DFT results

When FeCrNb₂ (P4/mmm) is calculated with TPSS, the magnetization M is 0.1 Bohr magnetons per atom.

When NbW2Mo3 (C2/m) (-1.6% biaxial strain in the (010) plane) is calculated with PET-MAD-S 1.6 (machine-learned potential), the average volume per atom is 16 Å³/atom.

When AlIn₂YO₆ (R3) (+0.8% axial strain in the [0001] direction) is calculated with DFT (r2SCAN), the mean transverse normal strain is -0.195 %.

When AlGaScInO₆ (R3) (+1.5% axial strain in the [0001] direction) is calculated with DFT (PBEsol), the a-axis length is 5.109 Å, the cell parameter along the c axis is 14.16 Å, the crystallographic density Dx is 5.484 g/cm³, the average nearest-neighbour interatomic distance is 1.957 Å, the distance from gallium to the closest atom in its first coordination shell is 1.960 Å and the longest center-to-vertex distance in the Ga coordination polyhedron is 2.070 Å.

We ran DFT (PBEsol) on ScTiCu2 (P4/mmm) (-2.4% biaxial strain in the (001) plane) and found that its out-of-plane strain ε⊥ for the (001) orientation is 2.822 %.

We ran GFN1-xTB (tight binding) on Al5P4As (Cm) and found that its Hill shear modulus is 36.50 GPa, its VRH-averaged elastic modulus E is 93.17 GPa, its Poisson's ratio (Voigt–Reuss–Hill average) is 0.276, its HV (empirical estimate) is 5.511 GPa, its longitudinal sound velocity vl (polycrystalline) is 6.762 km/s and its aggregate shear-wave velocity VS is 3.759 km/s.

When CrPd3Co2O6 (C2/m) (+1.5% biaxial strain in the (001) plane) is calculated with DFT (PBEsol), the magnetization M is 0.2 Bohr magnetons per atom.

We ran DFT (PBE) on Ag3Cu3Sn2 (Amm2) and found that its mean density of states in a window of roughly ±0.4 eV centred on EF is 0.266 states/eV per atom.

When scheelite NbLaO₄ is calculated with revPBE (remark: doubtful: it includes the strain energy of another functional's geometry), the formation energy is -3.0 eV/atom.

We ran DFT (PBE) on ordered Sc₀.₄In₀.₄Al₀.₂N (Cm) (remark: doubtful) and found that its harmonic mean of the directional hole effective masses is 0.726 m_0.

When NbScCa₂O₆ (P4/mmm) (lattice fixed to that of Pb₂ScNbO₆) is calculated with DFT (r2SCAN), the average nearest-neighbour interatomic distance is 2.133 Å and the ⟨d⟩ from the Ca site to its 12 NNs is 2.894 Å.

When TaGe (F-43m) (4 GPa) is calculated with DFT (r2SCAN), the computed bandgap is 0.0 eV.

We ran DFT (r2SCAN) on Zn₂C (Pnnm) (lattice fixed to that of Cu₂C) and found that its mean density of states in a window of roughly ±0.2 eV centred on EF is 0.072 states/eV per atom.

When GeBiInTe₄ (I-4m2) is calculated with DFT (PBEsol), the mean density of states in a window of roughly ±0.2 eV centred on EF is 0.373 states/eV per atom.

When CSi3 (R3m) is calculated with DFT (PBE) (remark: without LO-TO splitting), the highest phonon wavenumber at q = 0 (without LO–TO splitting) is 704 cm^-1.

We ran DFT (PBE) on ordered Ge₀.₂₅Si₀.₇₅ (R3m) (biaxially strained by +3% in the (0001) plane) and found that its frequency of the lowest Γ-point optical mode (negative values denote imaginary frequencies) is 94.50 cm^-1.